Calculated properties

Crystal, Functional, Remark, Thermochemical threshold at 0 K [eV]
dissociative ionization of gas-phase CoF2 by electron impact to give CoF⁺ + F + 2e⁻, r²SCAN-D4//ωB97X-D3(BJ), not checked against measurements, 14.11
the gas-phase dissociative electron attachment e⁻ + SnH2(OMe) → SnH(OMe) + H⁻, r²SCAN-D4//ωB97X-D3(BJ), not checked against measurements, 0.91
the gas-phase dissociative electron attachment e⁻ + Mo(CO)3(NH3) → Mo(CO)2(NH3)⁻ + CO, r²SCAN-D4//ωB97X-D3(BJ), not checked against measurements, 2.07
the gas-phase dissociative ionization e⁻ + MnH(CO) → MnH + CO⁺ + 2 e⁻, r²SCAN-D4//ωB97X-D3(BJ), not checked against measurements; a ground state's spin is unsure, 14.96
gas-phase DEA channel W(CO)4(OH2) + e⁻ → W(CO)4⁻ + H2O, ωB97M-V//ωB97X-D3(BJ), not checked against measurements, -0.70
dissociative ionization of gas-phase TaS2 by electron impact to give TaS⁺ + S + 2e⁻, r²SCAN-D4//ωB97X-D3(BJ), not checked against measurements; a ground state's spin is unsure, 12.90
the gas-phase dissociative ionization e⁻ + Al(NCO) → Al + NCO⁺ + 2 e⁻, ωB97M-V//ωB97X-D3(BJ), not checked against measurements, 17.01
gas-phase dissociative ionization e⁻ + InHEt → InH + C2H5⁺ + 2 e⁻, CCSD(T)//ωB97X-D3(BJ), not checked against measurements, 8.97